Formula  Symmetry  System  Theory  Remark  Result  lab value
the reactant complex of the gas-phase protolysis SiH3N(CH3)2 + HCOOH → SiH2(N(CH3)2)(OCHO) + H2  -  singlet  PBE0-D3(BJ)//ωB97X-D3(BJ)  not checked against measurements  H(298 K) − ΣH(free reactants, 298 K) -39.3 kJ/mol  -
ring-opening step cyclo[C(C)CCHC(CC)CHCH]* -> CCHC(CC)CHCHCC* on the Ru(0001) surface  -  -  harmonic transition-state theory on r2SCAN+rVV10//rev-vdW-DF2  the same calculation in rev-vdW-DF2 missed its lab check on barriers  log10 of the forward rate constant in s⁻¹ at 200 °C 1.6; log10 of the forward rate constant in s⁻¹ at 300 °C 3.7; log10 of the forward rate constant in s⁻¹ at 400 °C 5.2; log10(k_−1/s⁻¹), reverse step, T = 300 °C 1.8  -
SiC  P6$_{3}$mc, No. 186  hafnium occupying the silicon site at a triple Shockley fault with (5,3) stacking on the (0001) plane, polytype 4H, Zhdanov numbers along the outward normal of the Si face, net charge 0  r2SCAN (VASP)  not checked against measurements  stacking-fault segregation energy (site closest to the fault plane, bulk k-site reference, negative if favorable) 0.195 eV; E$_{seg}$ at the lowest-energy site near the fault (referenced to the cubic site in the bulk, negative means bound) 0.012 eV  -
amorphous InGaZnO$_{4}$ generated with a cooling rate of 3 K/ps  -  O atom (bonded to 3 Ga; 2.92 Å from the defect) at an O vacancy (charge +2; the missing O was bonded to 3 Ga; nearest metals Ga at 1.7 Å, Ga at 2.1 Å, Ga at 2.7 Å, Ga at 2.7 Å and In at 3.3 Å)  DFT (r2SCAN)  not checked against measurements; a learned potential made the glass; includes a lasting rearrangement of the glass; without the cell's charged background, about 0.2 eV higher per unit of positive charge; with the core hole its sign may differ  initial-state O 1s binding energy relative to the average for oxygen in the defect-free film 0.20 eV; change in the atom's initial-state O 1s binding energy on introducing the defect -0.01 eV  -
MgAl2O4 spinel  Fd-3m  interstitial N  DD-RSH-CAM  a lower state may be missing; the host's gap may be too wide; this method missed its lab check  transition level ε(1-/3-) measured from the VBM 7.34 eV; transition level ε(1-/3-) measured down from the CBM 1.89 eV  -
W  Im$\bar{3}$m, No. 229  Be substituting for W at the unstable stacking fault for 1/2[11$\bar{1}$] slip on (112)  DFT (r2SCAN)  -  Bader charge on Be at the site closest to the fault plane 1.19 e; shortest interatomic distance from Be at the site adjacent to the fault plane (closest site) 2.53 Å; Bader charge of Be far from the fault 1.03 e; Be nearest-neighbour distance far from the fault plane 2.734 Å; relaxation volume at a bulk-like site far from the fault plane -4.5 Å^3  -
amorphous In-Ga-Zn oxide (In:Ga:Zn = 1:2:1)  -  O atom (bonded to 3 Ga; 3.87 Å from the defect) at an O vacancy holding two H (charge +2; as one H on metal and a hydroxyl; the missing O was bonded to 1 Ga and 3 Zn; nearest metals Zn at 1.8 Å, Zn at 1.9 Å, Zn at 2.1 Å, Ga at 2.4 Å and In at 3.4 Å)  DFT (r2SCAN)  not checked against measurements; a learned potential made the glass; without the cell's charged background, about 0.2 eV higher per unit of positive charge; with the core hole its sign may differ  initial-state O 1s binding energy relative to the average for oxygen in the defect-free film 0.73 eV; change in the atom's initial-state O 1s binding energy on introducing the defect 0.47 eV  -
pseudomorphically strained Fe thin film on face-centered cubic Co(110)  -  -  rev-vdW-DF2  the same calculation in r2SCAN+rVV10 missed its lab check on wetting  differential formation energy per atom of monolayer 1, unstrained bulk metal reference (wetting if negative) 0.00 eV; differential formation energy per atom of monolayer 2 (reference: unstrained bulk metal) 0.18 eV; differential formation energy per atom of monolayer 3 (reference: unstrained bulk metal) 0.11 eV; change in surface free energy from the first ML at 0 K, with the metal chemical potential set to the bulk metal 0.00 J/m²; cohesive energy per atom of the first monolayer on the substrate, including film–substrate bonding, vs. free atoms (positive = bound) 5.03 eV; E$_{buried}$ − E$_{overlayer}$ per film atom, for the first monolayer under the top substrate layer 0.08 eV  -
amorphous SiO2 with 4.1 OH per nm²  -  Mo(CO)6 adsorbed on a full inhibitor layer of butylphosphonic acid (bound by BuPO3H2 + OH* → PC4H10O3* + H2O; 3.4 per nm²), less one molecule per cell,, 1.45 nm² cell  r2SCAN+rVV10  not checked against measurements; one patch of a glass that a learned potential made; the slab has a lower form  ΔE$_{ads}$ for the molecularly adsorbed state (negative = stable) -0.86 eV  -
third transition state in the aqueous cleavage of the Si-Si bond of Si(OH)3-SiH3 (a cluster model of silicon) by water (helped by ethylenediamine)  -  3 further explicit waters, etchant at 1 mol/L, associative path; at this point: H transfer  ωB97M-V/SMD//B3LYP-D4  a structure keeps a stray imaginary mode  charge of the central Si in Knizia's intrinsic atomic orbital scheme 1.90 e; leaving Si atom charge (IAO) -0.27 e  -
gas-phase reaction MoF5Cl → MoF5 + Cl  -  -  PBE0-D3(BJ)  -  Mo-Cl bond length to the leaving ligand in the reactant 2.246 Å; overall Wiberg-Mayer bond order between the leaving ligand and the rest of the complex 1.03; relaxed bond force constant k$_{relaxed}$ for the bond that dissociates 272 N/m; total Bader charge of the departing ligand in the reactant complex -0.38 e; electronic bond dissociation energy without fragment relaxation 312 kJ/mol  -
LuNi$_{2}$ Laves phase  -  r²SCAN geometry  PBEsol + Boltzmann transport with a constant mean free path  the same calculation in r2SCAN missed its lab check  apparent Hall density at T = 295 K based on the magnitude of the average R$_{H}$ 5.91 ×10²² cm⁻³; Hall mobility per nm of mean free path at 295 K 0.672 cm²/(V s)  -
amorphous In-Ga-Zn oxide (In:Ga:Zn = 1:3:6)  -  O atom (bonded to 4 Zn at 1.93 to 2.15 Å), defect-free, quenched sample 4  r2SCAN with semicore states  such values missed their lab check; a learned potential made the glass; the sign means little, as η is near 1  ¹⁷O quadrupolar coupling constant C_Q 2.04 MHz  -
β-ZrF$_{4}$(100) carrying one extra ZrF$_{4}$ formula unit  -  reaction Zr(acac)* + F* + Hacac(g) → Zr(acac)2* + HF(g) at the added Zr atom (originally bonded to 6 F), 1.54 nm² slab cell  RPBE//r2SCAN+rVV10  not checked against measurements  ligand uptake energy (negative = exothermic) 0.09 eV  -
InAl$_{7}$N$_{8}$  Cm, No. 8  substitutional Br impurity at the N site (Br$_{N}$), ordered alloy, Wyckoff position 2a, coordinated by 4 Al at an average distance of 1.94 Å, chemical potentials referenced to the elemental phases  rev-vdW-DF2 with HSE06 band edges  a lower state may be missing; not converged with the cell's size; not checked against measurements  midgap formation energy 3.42 eV; lowest-formation-energy charge state at midgap 2 e  -
NbN  P-6m2  -  optB86b-vdW on r2SCAN geometries  -  formation energy -1.3 eV atom⁻¹  NbN (phase not stated): formation enthalpy -235.1 kJ/mol (298 K)
aqueous-phase ligand exchange between [NbOF$_{3}$(H$_{2}$O)$_{2}$] and HF yielding [NbF$_{4}$(OH)(H$_{2}$O)] + H$_{2}$O  -  -  LC-ωPBE-D3(BJ)/SMD//B3LYP-D4 with no outer waters  not checked against measurements, and ωB97M-V/SMD's mean absolute error on binding constants is 8.1 log units  log_10 K (25 °C) 2.9  -
H atom transfer from adsorbed CoH(PF$_{3}$)$_{2}$ to the Si-terminated CoSi$_{2}$(111) surface, leaving Co(PF$_{3}$)$_{2}$*  -  -  r2SCAN+rVV10//rev-vdW-DF2  this method puts whole depositions too far uphill  energy of reaction with all species adsorbed separately -0.39 eV  -
the gas-phase reaction P(SiMe3)3 → P(SiMe3)2 + SiMe3  -  -  a collision-limit estimate on PBE0-D3(BJ)  not checked against measurements  upper-bound log10 k(p→∞) at 200 °C, with k in s⁻¹ -14.9; upper-bound log10 k(p→∞) at 300 °C, with k in s⁻¹ -8.7; upper-bound log10 k(p→∞) at 400 °C, with k in s⁻¹ -4.4  -
the reaction NH2NH* → NH2N* + H* on Mo/N-terminated β-Mo2N(001)  -  -  harmonic transition-state theory on r2SCAN+rVV10//rev-vdW-DF2  the same calculation in rev-vdW-DF2 missed its lab check on barriers  log10 of the forward rate constant in s⁻¹ at 200 °C 0.4; log10 of the forward rate constant in s⁻¹ at 300 °C 2.7; log10 of the forward rate constant in s⁻¹ at 400 °C 4.3; log10 of the reverse rate coefficient in s⁻¹ per surface site at 300 °C, for unit coverages of the reacting species 0.3  -
TS3 (Si–N hydrolysis assisted by H$_{3}$PO$_{4}$, Si nitride model cluster SiF$_{3}$-NH$_{2}$, aqueous phase)  -  3 further explicit waters, etchant at 1 mol/L, associative path; at this point: Si-N breaks  B3LYP-D4/C-PCM  -  distance between the central Si and the leaving N 2.824 Å; magnitude of the imaginary frequency ν‡ 168 cm-1  -
θ-Al$_{2}$O$_{3}$  C2/m, No. 12  substitutional F impurity at the O site neighboring a substitutional N impurity at the O site (F$_{O}$–N$_{O}$), minimum-energy configuration at every charge state  hybrid DFT (HSE06)  not checked against measurements  defect relaxation volume in charge state -2 at E$_{F}$ = E$_{VBM}$ 9.6 Å^3; Ω$_{rel}$ for q = -2 with E$_{F}$ at the conduction-band minimum -5.0 Å^3; formation energy shift per percent of tensile biaxial (001) strain, q = -2, at E$_{F}$ = E$_{V}$ -205 meV/%; formation energy strain slope, uniaxial tension ∥ [100], q = -2, E$_{F}$ − E$_{VBM}$ = 0 -60 meV/%  -
P substituting for Si at the coincidence interface of tetragonal WSi2(110) with Ti-terminated TiN(111)  -  one solute atom per 0.71 nm², matched at 4:9 surface cells, rotated by 0.2°, TiN strained by 1.2% and 0.4%  DFT (r2SCAN)  this method missed its lab check; an idealized interface, with no sites tried inside the TiN; the conductor would break within itself first  effect of solute on work of separation, per solute atom, Rice-Wang (positive = cohesion-enhancing, negative = embrittling), WSi$_{2}$-side fracture surface carrying the solute 0.12 eV; W$_{sep}$(segregated) − W$_{sep}$(clean) per unit area, solute on the WSi$_{2}$ fracture surface 0.03 J/m²  -
orthorhombic Pbca (antipolar) ZrO$_{2}$ doped with Sn at a 3.12% cation-site fraction and made O-deficient by uncompensated vacancies on 1.56% of O sites  -  fully relaxed Zr$_{31}$SnO$_{63}$ supercell, one special quasi-random structure  r2SCAN+rVV10  not checked against measurements  energy referenced to the polar Pca21 structure -8.4 meV per formula unit  -